First-principles data

| Formula | Space group | System | Theory | Remark | Result |
|---|---|---|---|---|---|
| HfO2 | - | recoiling O atom, monoclinic baddeleyite structure, axes a < b < c, β = 99°, bonded to 3 Hf, 192-atom cell at 0 K, kicked about 3° off [100], 34° from pointing at a bonded neighbour, on a line that passes 1.1 Å from the O atom 2.8 Å ahead, one trajectory after a recoil of 27.1 eV | PBEsol on r2SCAN geometries | not checked against measurements | stored energy of the relaxed damage 4.72 eV |
| disilicon dinitride oxide | - | recoiling N atom, sinoite phase, lattice parameters c < b < a, knock-on atom bound to 3 Si, supercell of 200 atoms at 0 K, launched in the [-0.82 0.89 1] direction, 38° from head-on toward a bonded neighbour, O atom 2.5 Å ahead and 1.0 Å off the launch line | r2SCAN molecular dynamics | not checked against measurements | stored defect energy after relaxation (20.6 eV PKA) 10.49 eV |
| AlSb | F-43m | recoiling Al atom, bonded to 4 Sb, 144-atom cell at 0 K, kicked about 3° off [111], 3° from pointing at a bonded neighbour, on a line that passes 0.1 Å from the Sb atom 2.7 Å ahead, one trajectory after a recoil of 13.1 eV | r2SCAN | not checked against measurements | stored energy of the relaxed damage 4.65 eV |
| molybdenum(IV) sulfide | - | recoiling Mo atom, 2H stacking, CN = 6 (S), N = 150 atoms, T = 0 K, lattice from r2SCAN+rVV10, recoil tilted ~3° from [0001], 48° from the vector to a bonded atom, impact parameter b = 0.2 Å for the S 4.7 Å downrange | r2SCAN molecular dynamics | not checked against measurements; run without spin, though a magnetic state lies lower | stored defect energy after relaxation (15.7 eV PKA) 7.30 eV |